Calculated properties

With r2SCAN+rVV10, we obtain for Tl<sub>3</sub>SnCl<sub>7</sub> (space group #8) a calculated least direct gap with spin-orbit coupling of 2.33 eV.